Calculated properties

Q: What does DFT-r2SCAN give for BiNaP2S6 (space group P1, no. 1)?
A: The mean Bader atomic volume of sodium is 9.8 Å3, the mean Bader atomic volume of bismuth is 22.2 Å3, the mean Bader atomic volume of phosphorus is 10.9 Å3 and the mean Bader atomic volume of sulfur is 29.0 Å3.

Q: What does r2SCAN+U give for Cl18Cs2MnNb6 (space group R-3, no. 148)?
A: The Nb–Cl nearest-neighbor distance is 2.45 Å, the Mn–Cl nearest-neighbor distance is 2.61 Å and the Cs–Cl nearest-neighbor distance is 3.57 Å.

Task: estimate the DFT-r2SCAN result for AuCo2Si4 (space group R-3m, no. 166).
Answer: absorption cross section per unit volume of a small sphere in water from 400 to 700 nm 17 μm²/μm³ and absorption cross section per unit volume of a small sphere in water from 700 to 1350 nm 5.5 μm²/μm³

Task: estimate the DFT-r2SCAN result for LaNbRu2Ta (space group I-4m2, no. 119).
Answer: free-carrier plasma frequency 3.60 eV, Fermi velocity vF (rms) 3.81 ×10⁵ m/s, figure of merit ρ0λ 15.3 ×10⁻¹⁶ Ω m², ħω_p,min 3.03 eV, highest plasma frequency ωp in any direction 3.85 eV and resistivity scaling figure of merit ρλ for the best axis 13.8 ×10⁻¹⁶ Ω m²

Q: What does DFT-r2SCAN give for Y2CuAl2 (space group C2/m)?
A: The elastic tensor component C44 is 58.7 GPa, the elastic tensor component C55 is 39.8 GPa, the elastic tensor component C66 is 43.7 GPa, the elastic tensor component C15 is -3.8 GPa, the elastic tensor component C25 is 4.3 GPa and the elastic tensor component C35 is -3.7 GPa.

Q: What does r2SCAN+U+rVV10 give for AlCl6InV (space group P-31c, no. 163)?
A: The separation of the two highest valence bands in the VBM spin channel is 0.00 eV.

Task: estimate the DFT-r2SCAN result for AtEuHO (space group Pnma, no. 62).
Answer: separation of the two highest valence bands in the VBM spin channel 0.00 eV and energy offset to the valence-band maximum of the other spin channel 2.85 eV

Task: estimate the r2SCAN+rVV10 result for Mg10AuBi4 (space group I4/m).
Answer: ρλ along the worst axis 30.3 ×10⁻¹⁶ Ω m²

Q: What does r2SCAN+rVV10 shifted to the HSE06 gap give for CaCd5Cl12 (space group C2/m, no. 12)?
A: The n∞ is 1.82, the high-frequency dielectric constant ε∞ is 3.30, the 589 nm refractive index is 1.85, the long-wavelength birefringence is 0.040, the birefringence at 589 nm is 0.042 and the Abbe no. is 38.

Task: estimate the r2SCAN shifted to the HSE06 gap result for LuCu3S3 (space group R-3).
Answer: calculated energy difference ΔE (absorption onset minus band gap) 0.19 eV, photon energy hν at the 10 per micron onset of direct absorption 3.17 eV, direct-transition absorption coefficient α(589 nm) 0.00 per μm and ideal solar cell efficiency η (thickness L = 0.5 μm, direct absorption) 9.7 %

Q: What does DFT-r2SCAN give for Cu2Au3Zn3 (space group P-62m)?
A: The elastic tensor component C11 is 174 GPa, the elastic tensor component C12 is 85.6 GPa, the elastic tensor component C13 is 117 GPa, the elastic tensor component C33 is 183 GPa and the elastic tensor component C44 is 48.5 GPa.

Q: What does DFT-r2SCAN give for NdOs4P12 (space group Im-3, no. 204)?
A: The Vzz(Nd) is 0.00 ×10²¹ V/m², the Vzz(P) is -5.67 ×10²¹ V/m² and the (Vxx − Vyy)/Vzz at the P site is 0.59.